DFT results

a-InGaZnO<sub>4</sub> (low density, 5.53 g/cc), Ga atom (bonded to 4 O at 1.82 to 1.90 Å) (the lower in coupling of 2 such), melt-quench model no. 7, without defects
functional: r2SCAN with semicore states
remark: such values missed their lab check; a learned potential made the glass
quadrupole coupling C_Q of ⁷¹Ga: -20.3 MHz